DFT results

We ran r2SCAN on an O atom (bonded to 2 Ga and 1 Zn; 3.93 Å from the defect) at interstitial H (charge -1; as a hydroxyl; nearest metals Ga at 2.4 Å, In at 2.6 Å, In at 2.8 Å, Ga at 2.8 Å and In at 2.8 Å) in InGaZnO4 in a low-density amorphous state at 5.53 g/cm³ (remark: not checked against measurements; a learned potential made the glass; the structure isn't a minimum in HSE06; metals trap two of the electrons, and in HSE06 such forms are almost never as stable as charge +1; includes a lasting rearrangement of the glass; without the cell's charged background, about 0.2 eV higher per unit of positive charge; with the core hole its sign may differ) and found that its initial-state oxygen 1s core-electron binding energy minus its mean value in the film without defects is -0.27 eV and its initial-state O 1s core-level binding energy shift relative to the same atom in the defect-free structure is -0.02 eV.
We ran r2SCAN with a full core hole on an O atom (neighbours Zn at 1.98 Å (which has 4 O), Zn at 2.09 Å (4 O), In at 2.13 Å (5 O), In at 2.14 Å (5 O)) in In-Zn-O in the amorphous phase (In:Zn at. ratio 1:3) (sample from quench run 3, no defects, structurally rearranged to lower energy, line broadening of 1 eV, absolute energy scale set by the measured peak of ZnO) (remark: not checked against measurements; a learned potential made the glass) and found that its peak absorption cross section at the oxygen K edge (1st peak out of 3) is 0.74 Mb, its O K-edge XANES peak height (absolute cross section, 2nd of 3 peaks) is 0.92 Mb and its photoabsorption cross-section σ at the 3rd of 3 O K-edge peaks is 0.99 Mb.
When the gas-phase dissociation YMe2⁻ → YMe + CH3⁻ is calculated with ωB97M-V//ωB97X-D3(BJ) (remark: not checked against measurements), the dissociation energy at 0 K is 3.17 eV.
When NH3 on β-Si3N4(10-10) with surface coverages of 4.5 NH2/nm² and 4.5 NH/nm² (adsorbed without dissociation, 0.76/nm²) is calculated with r2SCAN+rVV10, the Q_Bader(adsorbate), net is -0.01 e and the VL shift upon adsorption is -0.02 eV.
We ran r2SCAN+rVV10 on the reaction [C5H7O2]* + Ru(tmm)(CO)3 → [C5H7O2]Ru(tmm)(CO)2* + CO (Ru(tmm)(CO)3 = tricarbonyl(trimethylenemethane)ruthenium) at a full inhibitor layer of acetylacetone (enol) (bound by Hacac + OH* → C5H7O2* + H2O; 3.1 per nm²) on a-Ta2O5 (4.7 OH/nm²) (slab cell with a surface area of 1.27 nm²) (remark: not checked against measurements; an unconfirmed saddle; one patch of a glass that a learned potential made; the slab has a lower form) and found that its ΔE‡ relative to the separated reactants is 1.55 eV and its ΔE‡ (from the adsorbed state) is 2.27 eV.
When the dissociation of adsorbed AlH(acac) into adsorbed AlH and adsorbed acac on Al/Rh-terminated RhAl(110) (acac: acetylacetonate) is calculated with rev-vdW-DF2 (remark: this method missed its lab check; the saddle has no imaginary mode on a rigid slab; DFT didn't follow the whole path), the forward barrier Ea,fwd, referenced to the adsorbed reactant is 1.97 eV.
We ran HSE06 on r2SCAN geometries on an O atom (bonded to 3 Ga; 3.79 Å from the defect) (the 2nd highest in coupling of 3 such) at interstitial H (charge -1; as a hydroxyl; nearest metals Ga at 2.4 Å, In at 2.4 Å, Ga at 2.6 Å, Ga at 2.7 Å and Ga at 3.3 Å) in amorphous oxide with a metal composition of In:Ga:Zn = 1:4:1 (remark: such values missed their lab check; a learned potential made the glass; metals trap two of the electrons, and in HSE06 such forms are almost never as stable as charge +1; includes a lasting rearrangement of the glass) and found that its C_Q (e²qQ/h) of ¹⁷O is 5.32 MHz.
When the reaction Si-Si + H2 → Si-H + H-Si of one molecule with one Si-Si bond in amorphous Si:H at 10 at.% H concentration (cell composition H12Si108) (at a 2.33 Å bond chosen as representative, where the Si under attack is bound to 4 Si and the departing Si to 4 Si, the latter's back bonds at 89°, 111° and 134° to the bond) is calculated with rev-vdW-DF2 on r2SCAN+rVV10 geometries (remark: the same calculation in r2SCAN+rVV10 missed its lab check on reaction energies; a learned potential made the glass; some cells of the glass have a lower form), the overall reaction energy from the free gas molecule and guest-free glass to the product (negative if downhill) is 0.95 eV.